Simulation summary

Within r2SCAN+U+rVV10, the (110) surface of Co(OH)2 (C2/m) (ending in OH over Co) is found to have a theoretical forbidden gap width at the crystal surface of 2.87 eV.
Neutral V_Hg in EuHgSn (P6_3mc) (Hg-rich) was studied in r²SCAN, where its defect formation enthalpy ΔHf equals 0.91 eV.
Within r²SCAN, a (100) slab of AlCr2Se4 (Fd-3m) (half a layer of Al termination above Cr2Se4) is found to have an averaged surface energy E_surf of 0.61 J/m^2 and an azimuthally averaged mean surface stress (tensile > 0) of 1.8 N/m.
Within r2SCAN with HSE06 band edges, V_Sr in AgPSr (P6_3/mmc) (in the growth that favours it most) is found to have a midgap formation energy of 0.34 eV.
Within r2SCAN+rVV10, a (001) slab of B2H13MgN3 (P2_1/c) (N (out of NH) termination above half a layer of H, H (out of NH) and HB) is found to have an energy of filled surface states above the top of the valence band of 2.03 eV, an energy of the lowest unoccupied surface state below the CBM of 0.23 eV and an isotropic part of the surface stress tensor (positive for tension) of 0.1 N/m.
The (001) surface of Ni5Pt3 (Cmmm) (ending in Ni2Pt2 over Ni3Pt) was studied in r²SCAN, where its work function φ equals 5.28 eV.
A (101) slab of tetragonal BW (half a layer of B termination above B and, on the other side, half a layer of B termination above W and B) was studied in r²SCAN, where its averaged surface energy E_surf equals 3.60 J/m^2 and its azimuthally averaged mean surface stress (tensile > 0) equals 3.4 N/m.
Within r²SCAN, a (10-14) slab of O3-type NaS2Ti (S termination above NaTi) is found to have an isotropic part of the surface stress tensor (positive for tension) of 1.1 N/m.
Within r2SCAN+U, a (100) slab of Fe3O14P4Sr (P2_1/c) (half a layer of FeO2 termination above O, from the bulk band edges) is found to have an electron affinity (EA) of 3.10 eV.
Within r²SCAN, a neutral Nd vacancy in NdNi2Al3 (P6/mmm) (Nd-rich) is found to have a defect formation enthalpy ΔHf of 4.78 eV.
Within r²SCAN, Ag2In2S5Zn (Cm) is found to have a theoretical Eg (direct) of 0.61 eV.
A (001) slab of As2CaFeO10Zn (P-1) (half a layer of CaO2 termination above As) was studied in r2SCAN+U, where its outward shift δz of outer Ca atoms with respect to mid-slab equals -0.38 Å.
Al on V's site in AlV3O9 (C2/c) (site 4e at 0 0.49 0.25) was studied in r2SCAN with HSE06 band edges (remark: further charges may be stable), where its (1+/1-) defect level above the top of the valence band equals 1.32 eV, its (1+/1-) defect level below the bottom of the conduction band equals 2.58 eV, its (1-/2-) defect level above the top of the valence band equals 2.70 eV and its (1-/2-) defect level below the bottom of the conduction band equals 1.20 eV.
Zr on Sc's site next to Zr on Sc's site in cubic Sc2O3 (Ia-3) was studied in PBE0, where its metastable (2+/1+) defect level above the top of the valence band equals 5.15 eV and its metastable (1+/0) defect level above the top of the valence band equals 5.09 eV.
The (11-2) surface of CsTa(PO4)2 (C2/m) (ending in 2 O over O, from the bulk band edges) was studied in r²SCAN, where its valence band maximum below the vacuum level equals 8.22 eV.
Within r2SCAN+rVV10 with HSE06 band edges, interstitial H in Sr2SnS4 (Ama2) is found to have a (1+/1-) defect level above the top of the valence band of 2.44 eV and a (1+/1-) defect level below the bottom of the conduction band of 1.17 eV.
Within r²SCAN, a (110) slab of B6La (Pm-3m) (half a layer of LaB2 termination above 2 B) is found to have an isotropic part of the surface stress tensor (positive for tension) of 0.9 N/m.
Within r2SCAN with HSE06 band edges, W_Sb in Ba2NdO6Sb (R-3) (remark: further charges may be stable; 4f levels left out) is found to have a (0/1-) defect level above the top of the valence band of 4.60 eV and a (0/1-) defect level below the bottom of the conduction band of 1.13 eV.
Within r2SCAN+U, BaMn2Nd2O7 (I4/mmm) (remark: 4f levels left out) is found to have a theoretical band gap of 0.00 eV.
A (100) slab of okayamalite (B2Ca2O7Si) (O termination above Ca, from the bulk band edges) was studied in r²SCAN, where its valence band maximum below the vacuum level equals 6.34 eV.
Within r²SCAN, the (100) surface of Y2Ni3PdGa4 (P-4m2) (ending in YNi2Ga2 over YNiPdGa2) is found to have a work function φ of 4.03 eV.
Within r²SCAN, a (001) slab of beta-cryolite (AlF6Na3) (Immm) (NaF termination above NaAlF4, from the bulk band edges) is found to have a valence band maximum below the vacuum level of 7.87 eV.
Interstitial Te in MgHg3Te4 (P-43m) (in the growth that favours it most) was studied in r2SCAN+rVV10 with HSE06 band edges, where its midgap formation energy equals 1.53 eV.
Within r2SCAN+rVV10 with HSE06 band edges, Ge_Sn in GeS3Sn (P2_1/c) is found to have a (0/2-) defect level above the top of the valence band of 1.41 eV and a (0/2-) defect level below the bottom of the conduction band of 0.75 eV.
A (100) slab of InPd2 (Pnma) (Pd termination above Pd and In) was studied in r²SCAN, where its surface energy per unit area equals 1.27 J/m^2.
S on O's site in CaNb2O4 (Pbcm) (site 4d at 0.49 0.64 0.25) was studied in HSE, where its (0/1-) defect level above the top of the valence band equals 1.88 eV and its (0/1-) defect level below the bottom of the conduction band equals 0.20 eV.
Within r2SCAN with HSE06 band edges, O_i in O4WZn2 (C2/c) (in the growth that favours it most) (remark: further charges may be stable) is found to have a midgap formation energy of 0.27 eV.
Within r2SCAN+rVV10 with HSE06 band edges, Tb on Cd's site in CdGa4Sb4Se (R3m) (in the growth that favours it most) is found to have an E_f(q = +1, EF = E_VBM) of 1.44 eV and an E_f(q = 0, EF = E_VBM) of 2.23 eV.
Within HSE, Si_i in X2-O5SiY2 is found to have a (4+/2+) defect level above the top of the valence band of 3.07 eV, a (4+/2+) defect level below the bottom of the conduction band of 3.43 eV, a (2+/0) defect level above the top of the valence band of 4.59 eV, a (2+/0) defect level below the bottom of the conduction band of 1.91 eV, a (0/2-) defect level above the top of the valence band of 5.24 eV and a (0/2-) defect level below the bottom of the conduction band of 1.26 eV.
Within HSE, the Sn_In–F_i complex in GaInO4Zn (P2/m) (an ordered alloy) (remark: Sn_In–F_i(0) is lower with its parts further apart; Sn_In–F_i can rearrange into a lower defect; F_i can rearrange into a lower defect) is found to have a binding energy ((Sn_In–F_i)^{0} formed from Sn_In^{1+} + F_i^{1-}, positive = bound) of 0.20 eV.
A neutral O vacancy in brannerite-type MgV2O6 (C2/m) (site 4i at 0.35 0 0.89, O-rich) was studied in r²SCAN, where its defect formation enthalpy ΔHf equals 3.46 eV.
Within r2SCAN+rVV10, the (10-11) surface of MnPSe3 (R-3) (ending in Se over Mn, Se, Se and P) is found to have a sphere-integrated magnetic moment of the topmost manganese atoms of 4.28 Bohr magnetons.